## Ag1 Au1 In1 in I4mm, (110) facet, 6.7-Å-thick slab
hybrid DFT (HSE06) results
remark: doubtful
density of states within about 0.2 eV of the Fermi energy: 0.334 states/eV per atom